Calculated properties

* CoPt<sub>4</sub>Cu<sub>5</sub> (P-1): MACE-MPA-0 (machine-learned potential) bulk modulus 177 GPa
* Hf<sub>4</sub>Zr<sub>2</sub>VSb<sub>2</sub> (Amm2): DFT-PBEsol bulk modulus 119 GPa